DFT results

Formula, Space group, System, Functional, Remark, Result, measured
La2Ru5Si4, Fmmm, -, PET-OMat-S (machine-learned potential), -, heat of formation -0.7 eV per atom, -
orthorhombic ZnAg4, Immm, -, PBEsol, -, DOS within ~0.4 eV of EF 0.274 states/eV per atom, -
CaAgZnSi2, I-4m2, "Cd substituting for Ag, 1 in 5", optB86b-vdW, -, DOS within ~0.4 eV of EF 0.191 states/eV per atom, -
triclinic ordered Hg0.5Zn0.5Te, P1, "neutral mercury-site vacancy (VHg) (site 2 of 3), 24-site supercell", TASK, -, computed widest band gap in the vicinity of the Fermi level 1.281 eV; computed E_gap (HOMO-LUMO) 0.000 eV, -
Ca4Pt2Pd, -, "(0001)-oriented film, thickness ≈ 8 Å, indices referred to the ordered cell, Sr substituted for the outermost Ca", HSE06, -, computed band-gap energy 0.0 eV, -
tetragonal BaSe2S, P-421m, -, r2SCAN, -, cell volume per atom 28 Å³/atom, -
SnZrBr6, C2/m, "sheet, 2 layers", rVV10, doubtful, hole effective mass (harmonic mean over directions) 0.327 m_0, -
Ta2WAl, P4/mmm, "(110) surface, 4.7 Å film", vdW-DF3-opt2, doubtful: it includes the strain energy of another functional's geometry, γ_surf 2.3 J/m^2, -
trigonal YZr3C2S2, P3m1, -, r2SCAN, -, computed band-gap energy 0.0 eV, -
tetragonal V5Al3, I4/mmm, -, HSE06, -, computed band-gap energy 0.0 eV, -
orthorhombic ordered In0.5Al0.5N, Pmm2, "scandium replacing indium (ScIn) (site 1 of 2), 1 out of 12", GW (G0W0@PBEsol), -, computed widest band gap in the vicinity of the Fermi level 1.864 eV; computed E_gap (HOMO-LUMO) 1.864 eV, "In0.5Al0.5N (alloy, wurtzite, P63mc): optical gap = 2.56 eV (film, sputtered on sapphire, degenerate n-type 10^20-10^21 cm-3, Burstein-Moss shifted)"
tetragonal Mg2Hf2Ti, I4/mmm, -, HSEsol, -, DOS within ~0.4 eV of EF 0.539 states/eV per atom, -
CaAu2Zn2Ga2, R-3m, "Ag substituting for Zn, 1 in 8", MS0, -, DOS within ~0.4 eV of EF 0.339 states/eV per atom, -
CaMg4Ir, Pmma, "Mn substituting for Ir, 1 in 4", r2SCAN, -, DOS within ~0.4 eV of EF 0.519 states/eV per atom; spin polarisation near the Fermi level -5.89 %; net spin magnetic moment per cell 3.532 Bohr magnetons; largest single-site spin moment (m_max) 4.127 Bohr magnetons, -
monoclinic SrZrSbAsO8, Cm, -, TM, -, cell volume per atom 15 Å³/atom, -
cubic CrN, -, "platinum replacing chromium (PtCr), 1 out of 16", PBEsol, not the ground state, DOS within ~0.4 eV of EF 0.947 states/eV per atom; spin polarisation near the Fermi level 49.52 %; net spin magnetic moment per cell 29.53 Bohr magnetons; largest single-site spin moment (m_max) 1.800 Bohr magnetons, -
Si2Te3, -, "neutral silicon-site vacancy (VSi) (4-fold site) in a sheet, 30-site supercell", PBEsol, -, DOS within ~0.4 eV of EF 0.349 states/eV per atom, -
TiMnGa4, P4/mmm, "V substituting for Ti, 1 in 4", r2SCAN+rVV10, doubtful, spin polarisation near the Fermi level -5.16 %; largest single-site spin moment (m_max) 2.583 Bohr magnetons, -
tetragonal Ca2ZrPd9, P4/mmm, "platinum replacing palladium (PtPd) (site 3 of 4), 1 out of 18", r2SCAN, -, unit-cell edge length a 4.057 Å; lattice parameter c 12.19 Å; average distance from the dopant site to its 12 nearest neighbors 2.895 Å; lattice volume change on a per-atom basis -0.088 %, -
hexagonal NbWIr6, P-6m2, "neutral iridium-site vacancy (VIr) (site 1 of 2), 24-site supercell", r2SCAN, -, mean radial displacement of the defect's first coordination shell (positive outward) -0.023 Å; largest atomic shift in the host crystal 0.085 Å, -
tetragonal ordered In0.8Al0.2N, I-4m2, -, HSE12, -, computed band-gap energy 1.4 eV, -
Sc5Bi4Se, -, "(001) film, about 15 Å thick (on the ordered crystal's own axes), with Sb for the outermost Bi", HSE06, -, DOS within ~0.2 eV of EF 0.191 states/eV per atom, -
V2FePt3, Cmmm, "(010) surface, 5.7 Å film", HSE06, not the ground state; doubtful, workfunction 4.4 eV, -
tetragonal TiNbPdZn, P4mm, "(110) surface, 4.0 Å thin film", MVS, -, workfunction 4.0 eV, -